HgSe (space group C2/c, No. 15) by r2SCAN+rVV10 → compression modulus 23 GPa [measured: HgSe (zincblende, F-43m): bulk modulus = 50 GPa]
CsNbSe₂ (space group P6₃/mmc, No. 194) by r2SCAN+rVV10 → heat of formation -1.1 eV atom⁻¹
Co2BeSi (space group Fm-3m) by PBEsol → net magnetization 0.0 μB per atom
TiTa₂O₃ (space group P4/mmm, No. 123) by r²SCAN → net magnetization 0.0 μB per atom
InBN₂ (space group I4̄2d, No. 122) by r²SCAN → compression modulus 231 GPa
Cs₁₀Si₄Te₃ (space group P1, No. 1) by r²SCAN → volumetric mass density 3.70 g/cc, signed distance to the hull of all other phases (positive above) 45 meV per atom, cohesion energy 2.59 eV atom⁻¹
ordered Mg₀.₅Zn₁.₅PtO₄ (space group Cmm2, No. 35) by r²SCAN → mean atomic volume 11 Å³ per atom
YIn₂(PO₄)₃ (space group Imma, No. 74) by r²SCAN → heat of formation -2.6 eV atom⁻¹
TiW3 (space group Fm-3m) by r²SCAN → volumetric mass density 15.77 g/cc, signed distance to the hull of all other phases (positive above) 35 meV per atom, cohesion energy 7.19 eV atom⁻¹, density of states at the Fermi energy 0.78 per eV per atom
CaPd4Al (space group Cmmm), interstitial B by r²SCAN → E_b of one added B atom -0.37 eV, volume change on inserting one B atom 13.0 Å^3, change in the cell's net magnetic moment due to a single boron interstitial 0.00 Bohr magnetons
Hf4Ge4H (space group R3m) by r²SCAN → heat of formation -0.5 eV atom⁻¹
Co₃Ir (space group P2₁/m, No. 11) by r²SCAN → volumetric mass density 12.93 g/cc, cohesion energy 5.28 eV atom⁻¹, density of states at the Fermi energy 0.811 per eV per atom
ZrSnO₄ (space group P2/c, No. 13) by HSE06 → calculated band gap E_g 5.2 eV
Sc₃Mo₂Si₃ (space group P6₃/mcm, No. 193) by r²SCAN → mean E_vac for a set of vacancies 2.66 eV
B20 FeGe, (100)-oriented surface by r²SCAN → surface energy γ 1.2 J/m²
Sr₃As₂S₆ (space group P2₁/c, No. 14) by r²SCAN → interband spacing to the next-higher band at the electron band edge 0.31 eV, minimum VB1–VB2 splitting over states near the VBM 0.00 eV, m_h* along the lightest direction 1.75 m_0, highest hole effective mass in any crystal direction 4.05 m_0, depth of the highest opposite-spin valence state below the valence band maximum 0.00 eV, separation ΔE between the top valence band and the next lower band at the hole band edge 0.13 eV
Co₄Al₅Si (space group C2/m, No. 12) by r²SCAN → heat of formation -0.4 eV atom⁻¹
Ca₂CrTiO₆ (space group P2₁/c, No. 14) by r2SCAN+U → calculated band gap E_g 0.7 eV
half-Heusler MnPdTe, (331)-oriented surface by r²SCAN → surface energy γ 0.8 J/m²
BiSb (space group R3m, No. 160) by r2SCAN+rVV10 → compression modulus 38 GPa
Ag₂HgSnSeS₃ (space group Cm, No. 8), (111̄)-oriented surface by r2SCAN+rVV10 → surface energy γ 0.4 J/m²
TlBi3In7SbS18 (space group Pm) by HSE06+D3 → heat of formation -0.6 eV atom⁻¹
Sr₅Sc₁₂TeSe₂₄ (space group P1, No. 1) by HSEsol → heat of formation -1.9 eV atom⁻¹
NaScTi2Se2S4 (space group C2/m) by r²SCAN → heat of formation -1.6 eV atom⁻¹
Fe₃Co₄Zn (space group I4₁/amd, No. 141) by r²SCAN → volumetric mass density 8.56 g/cc, signed distance to the hull of all other phases (positive above) 27 meV per atom, cohesion energy 4.45 eV atom⁻¹, density of states at the Fermi energy 0.47 per eV per atom
BaSr3Mn2Ti2O12 (space group P63/mmc) by r²SCAN → net magnetization 0.0 μB per atom
Li3IrPd4Cd4In4 (space group Fm-3m), (111) surface by r2SCAN+rVV10 → surface energy γ 1.2 J/m²
ScNi₃ (space group P4̄m2, No. 115), (210)-oriented surface by r²SCAN → surface energy γ 2.2 J/m²
Pd₄SbTe₆I (space group P3m1, No. 156), (011̄2)-oriented surface by r2SCAN+rVV10 → surface energy γ 0.4 J/m²
Ca2YGa3HfSi2O14 (space group C2) by HSE06 → calculated smallest direct gap 5.87 eV, volumetric mass density 4.86 g/cc, signed distance to the hull of all other phases (positive above) 23 meV per atom
Ba₄TiN₄ (space group P1̄, No. 2) by r2SCANh → calculated smallest direct gap 1.68 eV, volumetric mass density 5.71 g/cc, signed distance to the hull of all other phases (positive above) 47 meV per atom
RhAsSe (space group P2₁3, No. 198) by r²SCAN → volumetric mass density 8.02 g/cc, signed distance to the hull of all other phases (positive above) 10 meV per atom, cohesion energy 4.27 eV atom⁻¹ [measured: RhAsSe (pyrite type, Pa-3): density = 8.16 g/cm³ (298 K, X-ray density)]